DFT results

| formula | space group | case | theory | remark | result |
|---|---|---|---|---|---|
| InPtMg | #216 | (110) slab, thickness t = 8.9 Å | r²SCAN+SOC | - | density of states within about 0.2 eV of the Fermi energy 0.415 states/eV per atom |
| Ta3Ti2VC6 | P-1 | W substituting for Ta (site 2 of 2), 1 in 6 | HISS+SOC | - | density of states within about 0.4 eV of the Fermi energy 0.268 states/eV per atom |
| ordered In0.5Al1.5BAs3 | #1 | Hg-for-B substitution (site 1 of 2), 1 out of 4 | DFT-r2SCAN | - | a 4.005 angstrom; lattice constant b 6.839 angstrom; unit cell dimension c 10.47 angstrom; mean dopant–neighbour distance over the 4 closest atoms 2.652 angstrom; relative variation of the volume per atom 5.983 % |
| Ga3In4Ba | #123 | neutral Ga-on-In antisite defect, 32-atom supercell | DFT-HSE06 | - | density of states within about 0.4 eV of the Fermi energy 0.284 states/eV per atom |
| Zn2Cd4Se5Te | #8 | neutral Zn vacancy (next to 3 Se and 1 Te), 36-atom supercell | r²SCAN+D4 | doubtful: the moment doesn't fit the electron count, so bands are partly filled on this k-mesh | total spin moment per cell 1.135 μ_B; largest on-site spin moment 0.337 μ_B |
| NbTi2Sb | #123 | - | DFT-r2SCAN | - | density of states within about 0.4 eV of the Fermi energy 0.750 states/eV per atom; polycrystalline shear modulus in the Voigt-Reuss-Hill approximation 73.13 GPa; Young's modulus (Voigt–Reuss–Hill average) 186.3 GPa; elastic stiffness constant C11 214.3 GPa; elastic stiffness constant C12 106.9 GPa; elastic stiffness constant C13 78.73 GPa |
| CdBeSe2 | #31 | (100) slab, thickness t = 7.8 Å | PET-MAD-S 1.6 (machine-learned potential) | - | γ_surf 0.34 J m⁻² |
| Fe5VS8 | #6 | - | DFT-r2SCAN | - | mean bond length at the V site for 8-fold coordination 2.489 angstrom; mean bond length at the Fe site for 8-fold coordination 2.403 angstrom |
| SnNi2BaSb | #129 | Mg-for-Sn substitution, 10% Mg doping | DFT-HSE06 | - | density of states within about 0.4 eV of the Fermi energy 0.489 states/eV per atom |
| ordered GaP0.25As0.5Sb0.25 | #6 | neutral Sb-on-As antisite defect (site 1 of 2), 32-atom simulation cell, with respect to the elemental phases | optB86b-vdW | doubtful: it includes the strain energy of another functional's geometry | defect formation energy 0.61 eV |
| RhMo2Ta3 | - | (010) slab, parent-cubic {110} orientation, thickness of about 13 Å, with replacement of the outermost molybdenum by manganese | DFT-r2SCAN | - | electron work function 4.50 eV |
| CoPtNi3Al3 | Pm | neutral Al-on-Ni antisite (site 2 of 3), 24-atom cell, from the pure elements | r²SCAN+rVV10 | - | defect formation energy 0.15 eV |